Simulation summary

DFT (PBE) gives Au deposited on Pd(100) at 300 K and 0.02 ML/s an adatom diffusion barrier on a flat terrace of 0.594 eV and a step-descent barrier of 0.502 eV.